Simulation summary

* gas-phase dissociation Si(NMe2)3(OiPr) → Si(NMe2)3 + OiPr: B2GP-PLYP-D3(BJ)//ωB97X-D3(BJ) (remark: not checked against measurements) bond dissociation energy at 0 K 5.29 eV
* the gas-phase dissociation CHCl → CCl + H: B2GP-PLYP-D3(BJ)//ωB97X-D3(BJ) (remark: not checked against measurements; a ground state's spin is unsure) bond dissociation energy at 0 K 3.25 eV
* the gas-phase dissociation NbO(NH2)3 → NbO(NH2)2 + NH2: B2GP-PLYP-D3(BJ)//ωB97X-D3(BJ) (remark: not checked against measurements; a structure keeps a stray imaginary mode) bond dissociation energy at 0 K 4.05 eV
* unimolecular decomposition of SiH2ClI(g) to SiHClI(g) and H(g): PBE0-D3(BJ)//ωB97X-D3(BJ) (remark: not checked against measurements) bond dissociation energy at 0 K 3.57 eV